Crystal	Symmetry	Theory	Result
MgHf3B8	P6/mmm, #191	DFT (r2SCAN)	net magnetization 0.00 μ_B/atom
ZnIn2Se2S2	F-43m, #216	DFT (r2SCAN)	average volume per atom 23.2 Å3/atom
KHf4Ta2B8Bi3	P-3m1, #164	a learned potential, on a structure that the potential relaxed and DFT didn't	MLIP-relaxed volume (no DFT relaxation) 15.82 Å3/atom; ΔEf with both energy and relaxation from an ML potential instead of DFT -0.681 eV atom⁻¹; energy relative to competing phases from a machine-learning potential, on a geometry optimized with the potential but not with DFT 145 meV/atom
MgScTi2CN3	P4/mmm, #123	DFT (r2SCAN)	shear elastic modulus 185 GPa; modulus of elasticity 439 GPa